DFT results

Bi2Zr4O11 [C2/c]
functional: r2SCAN
formation energy of the most stable exchange antisite pair: 2.14 eV

BiPdS [P213]
functional: r²SCAN+rVV10
remark: another defect is cheaper
formation energy of the most stable exchange antisite pair: 3.32 eV